Simulation summary

Ru atom inserted into amorphous ZrSiO4, charge +3, mean over cells' lowest sites | r2SCAN (remark: this method missed its lab check; a learned potential made the glass) | NN distance around Ru 1.87 Å